the aqueous reaction S(O)2(OH)(OOH) + GeH3(GeH3) → H2SO4 + GeH3(OGeH3), undissociated molecules at 1 mol/L in pure water, no explicit solvent by r²SCAN-D4/SMD//B3LYP-D4 (remark: checked against only a few measurements) => Gibbs energy of reaction at 25 °C -353.8 kJ/mol
aqueous reaction NH2OH + H16OSi10 (SMILES O[SiH]1[SiH]2[SiH2][SiH]3[SiH2][SiH]([SiH2]2)[SiH2][SiH]1[SiH2]3) → H17NO2Si10 (SMILES NO[Si]1(O)[SiH]2[SiH2][SiH]3[SiH2][SiH]([SiH2]2)[SiH2][SiH]1[SiH2]3) + H2, un-ionized molecules at 1 M in pure water, without explicit solvation by ωB97M-V/SMD//B3LYP-D4 (remark: checked against only a few measurements) => Gibbs energy of reaction at 25 °C -66.5 kJ/mol, electronic energy of reaction -68.9 kJ/mol
aqueous reaction HOCl + H16Si10 (SMILES [SiH2]1[SiH]2[SiH2][SiH]3[SiH2][SiH]1[SiH2][SiH]([SiH2]2)[SiH2]3) → HCl + H16OSi10 (SMILES O1[SiH2][SiH]2[SiH2][SiH]3[SiH2][SiH]1[SiH2][SiH]([SiH2]2)[SiH2]3), un-ionized molecules at 1 M in pure water, without explicit solvation by ωB97M-V/C-PCM//B3LYP-D4 (remark: checked against only a few measurements) => Gibbs energy of reaction at 25 °C -383.5 kJ/mol
H₂O₂ + Al(NH₂)₂(NH₃)(NHAl(NH₂)₂(NH₃)) → Al(NH₂)₂(NH₃)(OOH) + Al(NH₂)₃(NH₃) (in water), un-ionized molecules at 1 M in pure water, without explicit solvation by LC-ωPBE-D3(BJ)/SMD//B3LYP-D4 (remark: checked against only a few measurements) => Gibbs energy of reaction at 25 °C -39.2 kJ/mol
aqueous reaction H3PO4 + Al(OH)2(NHAlCl2(H2O))(H2O) → P(O)(OH)2(OAlCl2(H2O)) + Al(OH)2(NH2)(H2O), un-ionized molecules at 1 M in pure water, without explicit solvation by ωB97M-V/SMD//B3LYP-D4 (remark: checked against only a few measurements) => Gibbs energy of reaction at 25 °C -57.4 kJ/mol, electronic energy of reaction -56.1 kJ/mol
the aqueous reaction SiF(NH2)2(N(SiH3)2) + H2O2 → SiF(NH2)2(OOH) + SiH3(NHSiH3), undissociated molecules at 1 mol/L in pure water, no explicit solvent by PBE0-D3(BJ)/SMD//B3LYP-D4 (remark: checked against only a few measurements) => Gibbs energy of reaction at 25 °C -13.3 kJ/mol
HF + Si(NH₂)₃(OSi(OH)₃) → Si(OH)(NH₂)₃ + SiF(OH)₃ (in water), un-ionized molecules at 1 M in pure water, without explicit solvation by ωB97M-V/SMD//B3LYP-D4 (remark: checked against only a few measurements; the continuum hydrates HF too weakly) => Gibbs energy of reaction at 25 °C -28.2 kJ/mol, electronic energy of reaction -11.2 kJ/mol
S(O)₂(OH)(OOH) + GeH₂(SiH₃)₂ reaction yielding H₂SO₄ + GeH(OH)(SiH₃)₂ in water, un-ionized molecules at 1 M in pure water, without explicit solvation by ωB97M-V/SMD//B3LYP-D4 (remark: checked against only a few measurements) => Gibbs energy of reaction at 25 °C -368.2 kJ/mol, electronic energy of reaction -374.5 kJ/mol
SiHF(SiH₃)₂ + HOCl reaction yielding HCl + SiF(OH)(SiH₃)₂ in water, un-ionized molecules at 1 M in pure water, without explicit solvation by r²SCAN-D4/SMD//B3LYP-D4 (remark: checked against only a few measurements) => Gibbs energy of reaction at 25 °C -347.2 kJ/mol
the aqueous reaction CH3COOH + SiF(NHSiH3)3 → SiF(NHSiH3)2(OC(O)(CH3)) + SiH3(NH2), undissociated molecules at 1 mol/L in pure water, no explicit solvent by PBE0-D3(BJ)/SMD//B3LYP-D4 (remark: checked against only a few measurements) => Gibbs energy of reaction at 25 °C -5.3 kJ/mol
H₂O₂ + GeH(OH)(SiH₃)₂ reaction yielding H₂O + GeH(OOH)(SiH₃)₂ in water, un-ionized molecules at 1 M in pure water, without explicit solvation by ωB97M-V/C-PCM//B3LYP-D4 (remark: checked against only a few measurements) => Gibbs energy of reaction at 25 °C 3.0 kJ/mol
H₂O + Ti(OH)₃(NHTiF₃) reaction yielding Ti(OH)₃(NH₂) + TiF₃(OH) in water, un-ionized molecules at 1 M in pure water, without explicit solvation by LC-ωPBE-D3(BJ)/SMD//B3LYP-D4 (remark: checked against only a few measurements) => Gibbs energy of reaction at 25 °C -92.1 kJ/mol
formation of P(O)(OH)₂(OAlCl₂(H₂O)) and NH₃ from H₃PO₄ and AlCl₂(NH₂)(H₂O) in water, un-ionized molecules at 1 M in pure water, without explicit solvation by ωB97M-V/SMD//B3LYP-D4 (remark: checked against only a few measurements) => Gibbs energy of reaction at 25 °C 3.2 kJ/mol, electronic energy of reaction -4.5 kJ/mol
aqueous process that converts H₂O₂ + Sc(OH)₂(NHScF₂(H₂O))(H₂O) to ScF₂(OOH)(H₂O) + Sc(OH)₂(NH₂)(H₂O), un-ionized molecules at 1 M in pure water, without explicit solvation by ωB97M-V/C-PCM//B3LYP-D4 (remark: checked against only a few measurements) => Gibbs energy of reaction at 25 °C -62.2 kJ/mol
NH₂OH + GeH₂(OH)(SiH₃) reaction yielding GeH₂(OH)(ONH₂) + SiH₄ in water, un-ionized molecules at 1 M in pure water, without explicit solvation by DLPNO-CCSD(T)/CBS//B3LYP-D4 plus ωB97M-V/SMD solvation (remark: checked against only a few measurements) => Gibbs energy of reaction at 25 °C -23.7 kJ/mol
H₂O₂ + Si(OH)₃(OSc(OH)₂(H₂O)) → Sc(OH)₂(OOH)(H₂O) + Si(OH)₄ (in water), un-ionized molecules at 1 M in pure water, without explicit solvation by r²SCAN-D4/SMD//B3LYP-D4 (remark: checked against only a few measurements) => Gibbs energy of reaction at 25 °C -1.6 kJ/mol
reaction between H₃PO₄ and AlCl₂(PH₂)(H₂O) in aqueous solution giving P(O)(OH)₂(OAlCl₂(H₂O)) and PH₃, un-ionized molecules at 1 M in pure water, without explicit solvation by PBE0-D3(BJ)/SMD//B3LYP-D4 (remark: checked against only a few measurements) => Gibbs energy of reaction at 25 °C -109.6 kJ/mol
H₂O + Si(OH)₃(SiH₂F) reaction yielding SiH₃F + Si(OH)₄ in water, un-ionized molecules at 1 M in pure water, without explicit solvation by r²SCAN-D4/SMD//B3LYP-D4 (remark: checked against only a few measurements) => Gibbs energy of reaction at 25 °C -132.2 kJ/mol
reaction between H₃PO₄ and Cd(OH)(SeH)(H₂O)₂ in aqueous solution giving P(O)(OH)₂(OCd(OH)(H₂O)₂) and SeH₂, un-ionized molecules at 1 M in pure water, without explicit solvation by ωB97M-V/C-PCM//B3LYP-D4 (remark: checked against only a few measurements) => Gibbs energy of reaction at 25 °C 30.6 kJ/mol
HF + Sn(OH)₃(OSiF₃) reaction yielding SiF₄ + Sn(OH)₄ in water, un-ionized molecules at 1 M in pure water, without explicit solvation by PBE0-D3(BJ)/SMD//B3LYP-D4 (remark: checked against only a few measurements; the continuum hydrates HF too weakly) => Gibbs energy of reaction at 25 °C -10.0 kJ/mol
reaction SiF₃(SiH(SiH₃)₂)(aq) + H₂O₂(aq) → SiF₃(OSiH(SiH₃)₂)(aq) + H₂O(aq), un-ionized molecules at 1 M in pure water, without explicit solvation by ωB97M-V/SMD//B3LYP-D4 (remark: checked against only a few measurements) => Gibbs energy of reaction at 25 °C -509.9 kJ/mol, electronic energy of reaction -525.5 kJ/mol
the aqueous reaction SiF3(Si(GeH3)3) + H2O2 → SiF3(OSi(GeH3)3) + H2O, undissociated molecules at 1 mol/L in pure water, no explicit solvent by ωB97M-V/SMD//B3LYP-D4 (remark: checked against only a few measurements) => Gibbs energy of reaction at 25 °C -499.3 kJ/mol, electronic energy of reaction -514.4 kJ/mol
aqueous reaction C6H5F3Si (SMILES F[Si](F)(F)c1ccccc1) + H2O → SiF3(OH) + C6H6 (SMILES c1ccccc1), un-ionized molecules at 1 M in pure water, without explicit solvation by PBE0-D3(BJ)/SMD//B3LYP-D4 (remark: checked against only a few measurements) => Gibbs energy of reaction at 25 °C -93.8 kJ/mol
H₂O + Al(OH)₂(PH₂)(H₂O) reaction yielding PH₃ + Al(OH)₃(H₂O) in water, un-ionized molecules at 1 M in pure water, without explicit solvation by r²SCAN-D4/SMD//B3LYP-D4 (remark: checked against only a few measurements) => Gibbs energy of reaction at 25 °C -92.2 kJ/mol
solution-phase process SiF₃(Si(GeH₃)(SiH₃)₂) + H₂O → SiF₃(OH) + SiH(GeH₃)(SiH₃)₂ (solvent: water), un-ionized molecules at 1 M in pure water, without explicit solvation by PBE0-D3(BJ)/SMD//B3LYP-D4 (remark: checked against only a few measurements) => Gibbs energy of reaction at 25 °C -87.2 kJ/mol
the aqueous reaction H2O + GeF(OH)(SiH3)2 → GeF(OH)2(SiH3) + SiH4, undissociated molecules at 1 mol/L in pure water, no explicit solvent by ωB97M-V/C-PCM//B3LYP-D4 (remark: checked against only a few measurements) => Gibbs energy of reaction at 25 °C -43.2 kJ/mol
Si(OH)₃(SiH₂CH₃) + H₂O₂ reaction yielding Si(OH)₃(OSiH₂CH₃) + H₂O in water, un-ionized molecules at 1 M in pure water, without explicit solvation by ωB97M-V/SMD//B3LYP-D4 (remark: checked against only a few measurements) => Gibbs energy of reaction at 25 °C -559.7 kJ/mol, electronic energy of reaction -577.3 kJ/mol
S(O)₂(OH)(OOH) + SiH(OSiH₃)₃ reaction yielding H₂SO₄ + Si(OH)(OSiH₃)₃ in water, un-ionized molecules at 1 M in pure water, without explicit solvation by ωB97M-V/SMD//B3LYP-D4 (remark: checked against only a few measurements) => Gibbs energy of reaction at 25 °C -465.0 kJ/mol, electronic energy of reaction -472.8 kJ/mol
HF + SiF₃(CH₂CH₂SiH₃) reaction yielding SiH₃(CH₂CH₃) + SiF₄ in water, un-ionized molecules at 1 M in pure water, without explicit solvation by ωB97M-V/SMD//B3LYP-D4 (remark: checked against only a few measurements; the continuum hydrates HF too weakly) => Gibbs energy of reaction at 25 °C -104.4 kJ/mol, electronic energy of reaction -99.5 kJ/mol
the aqueous reaction H2O2 + Si(OSiH3)3(NHSiH3) → SiH3(NH2) + Si(OOH)(OSiH3)3, undissociated molecules at 1 mol/L in pure water, no explicit solvent by ωB97M-V/C-PCM//B3LYP-D4 (remark: checked against only a few measurements) => Gibbs energy of reaction at 25 °C -15.0 kJ/mol
H₂O + GeF₂(OH)(SiH₃) reaction yielding GeF₂(OH)₂ + SiH₄ in water, un-ionized molecules at 1 M in pure water, without explicit solvation by DLPNO-CCSD(T)/CBS//B3LYP-D4 plus ωB97M-V/SMD solvation (remark: checked against only a few measurements) => Gibbs energy of reaction at 25 °C -7.0 kJ/mol